Calculated properties

HSE06 gives In7NiSe8 (Cm) (far pair) (remark: doubtful: it includes the strain energy of another functional's geometry) an energy of the pair relative to the two isolated defects of -1.549 eV.
PET-OMAD-S (machine-learned potential) predicts that intermetallic Sc$_{3}$Ir$_{6}$Al$_{2}$Ga$_{19}$ (P1, No. 1) (intermediate pair configuration) (remark: doubtful: the cells may differ in a second way, such as a distortion that only some of them made, so their differences needn't come from the stated change) has an energy of the pair relative to the two isolated defects of -0.293 eV.
EAM (force field) gives Zr2AlFe7Au2 (Pm) (far pair) an energy of the pair relative to the two isolated defects of 0.055 eV.
GGA-PBEsol gives the zirconium nickel silicide Zr$_{6}$NiSi$_{5}$ (P$\bar{1}$, No. 2) (far configuration) (remark: doubtful) an energy of the pair relative to the two isolated defects of 0.111 eV.
r2SCAN+SOC gives intermetallic Rh$_{15}$Ir$_{2}$Pt$_{19}$ (Cm, No. 8) (intermediate pair configuration) (remark: doubtful: it includes the strain energy of another functional's geometry) an energy of the pair relative to the two isolated defects of -0.002 eV.
HISS gives Gd2Nb2PO7 (P1) (far pair) (remark: doubtful: it includes the strain energy of another functional's geometry) an energy of the pair relative to the two isolated defects of -1.958 eV.
SevenNet-l3i5 (machine-learned potential) predicts that In$_{2}$Ga$_{13}$Al$_{9}$N$_{15}$P$_{9}$ (P31m, No. 157) (far configuration) (remark: doubtful: the cells may differ in a second way, such as a distortion that only some of them made, so their differences needn't come from the stated change) has an energy of the pair relative to the two isolated defects of -0.152 eV.
r2SCAN+rVV10 gives the manganese indium cobalt silicide Mn$_{4}$InCo$_{7}$Si$_{4}$ (Amm2, No. 38) (intermediate pair configuration) (remark: doubtful) an energy of the pair relative to the two isolated defects of -0.418 eV.
HSE06 predicts that Nb$_{24}$Te$_{7}$Br (R3, No. 146) (dopants close together) (remark: doubtful: it includes the strain energy of another functional's geometry) has an energy of the pair relative to the two isolated defects of -0.049 eV.
r2SCANh gives Ga$_{3}$Al$_{2}$B$_{10}$P$_{15}$ (P1, No. 1) (dopants close together) (remark: doubtful: it includes the strain energy of another functional's geometry) an energy of the pair relative to the two isolated defects of 0.146 eV.
SOGGA predicts that InSn5Ge6Si4 (P1) (middle pair) (remark: doubtful: it includes the strain energy of another functional's geometry) has an energy of the pair relative to the two isolated defects of 0.157 eV.
LDA gives Ga$_{2}$Al$_{5}$SiP$_{2}$Sb$_{6}$ (P1, No. 1) (far configuration) (remark: doubtful: it includes the strain energy of another functional's geometry) an energy of the pair relative to the two isolated defects of -0.086 eV.
r²SCAN predicts that Sc$_{4}$Cu$_{4}$PO$_{7}$ (P$\bar{6}$m2, No. 187) (intermediate pair configuration) (remark: doubtful) has an energy of the pair relative to the two isolated defects of 2.723 eV.
OFR2 predicts that Ti7BiGa4N4 (P-3m1) (far pair) (remark: doubtful: it includes the strain energy of another functional's geometry) has an energy of the pair relative to the two isolated defects of -0.005 eV.
TM predicts that intermetallic Mg$_{19}$Sn$_{2}$In$_{3}$ (P1, No. 1) (far configuration) (remark: doubtful: it includes the strain energy of another functional's geometry) has an energy of the pair relative to the two isolated defects of -0.107 eV.
LDA predicts that Bi$_{3}$Sb$_{9}$Se$_{10}$Cl$_{2}$Te$_{6}$ (P1, No. 1) (dopants close together) (remark: doubtful: it includes the strain energy of another functional's geometry) has an energy of the pair relative to the two isolated defects of -0.125 eV.
optB88-vdW gives La$_{6}$Rh$_{10}$Pt$_{2}$Ga$_{3}$As$_{9}$ (C2, No. 5) (dopants close together) (remark: doubtful: it includes the strain energy of another functional's geometry) an energy of the pair relative to the two isolated defects of -0.237 eV.
r²SCAN gives the zinc silver selenide Zn$_{8}$AgSe$_{9}$ (Cm, No. 8) (intermediate pair configuration) (remark: doubtful) an energy of the pair relative to the two isolated defects of -0.066 eV.
GGA-PBEsol gives Zn$_{8}$BS$_{9}$ (Cm, No. 8) (dopants close together) (remark: doubtful) an energy of the pair relative to the two isolated defects of -0.711 eV.
GGA-PBEsol predicts that intermetallic Ta$_{4}$CdRh$_{11}$ (Ama2, No. 40) (far configuration) (remark: doubtful) has an energy of the pair relative to the two isolated defects of 0.051 eV.
HISS gives intermetallic Sr$_{6}$Ga$_{9}$Al$_{13}$Zn$_{2}$ (C2, No. 5) (intermediate pair configuration) (remark: doubtful: it includes the strain energy of another functional's geometry) an energy of the pair relative to the two isolated defects of 0.088 eV.
HSE06 gives intermetallic Ag$_{11}$AuSn$_{4}$ (Pm, No. 6) (far configuration) (remark: doubtful: it includes the strain energy of another functional's geometry) an energy of the pair relative to the two isolated defects of 0.034 eV.
HSE12 gives ZrW6B7 (C2/c) (far pair) (remark: doubtful: it includes the strain energy of another functional's geometry) an energy of the pair relative to the two isolated defects of 0.011 eV.
r2SCAN+rVV10 predicts that Mg$_{4}$B$_{15}$Ge (P1, No. 1) (dopants close together) (remark: doubtful) has an energy of the pair relative to the two isolated defects of -0.968 eV.
SOGGA predicts that the manganese vanadium boride Mn$_{7}$VB$_{8}$ (Cc, No. 9) (far configuration) (remark: doubtful: it includes the strain energy of another functional's geometry) has an energy of the pair relative to the two isolated defects of 0.096 eV.
BEEF-vdW gives intermetallic Mg$_{5}$Pt$_{20}$Zn$_{13}$Sn$_{2}$ (I4, No. 79) (dopants close together) (remark: doubtful: it includes the strain energy of another functional's geometry) an energy of the pair relative to the two isolated defects of 0.186 eV.
r2SCAN+D3(BJ)-ATM predicts that Ga3Al19In2Sb24 (P3) (far pair) has an energy of the pair relative to the two isolated defects of -0.003 eV.
BEEF-vdW predicts that the indium iron selenide In$_{7}$FeSe$_{8}$ (Cm, No. 8) (far configuration) (remark: doubtful: it includes the strain energy of another functional's geometry) has an energy of the pair relative to the two isolated defects of -0.212 eV.
r²SCAN predicts that Ta$_{7}$GeCo$_{4}$ (Immm, No. 71) (dopants close together) has an energy of the pair relative to the two isolated defects of -0.202 eV.
PET-OMat-S (machine-learned potential) gives Zr2Sc16As6P9S3 (P-1) (middle pair) an energy of the pair relative to the two isolated defects of -0.006 eV.
GGA-PBEsol predicts that Ga$_{19}$Pb$_{2}$N$_{9}$P$_{12}$ (Cm, No. 8) (intermediate pair configuration) (remark: doubtful: the cells may differ in a second way, such as a distortion that only some of them made, so their differences needn't come from the stated change) has an energy of the pair relative to the two isolated defects of -0.348 eV.
GGA-PBEsol gives the magnesium zinc cadmium selenide Mg$_{2}$Zn$_{5}$CdSe$_{8}$ (P1, No. 1) (dopants close together) an energy of the pair relative to the two isolated defects of -0.055 eV.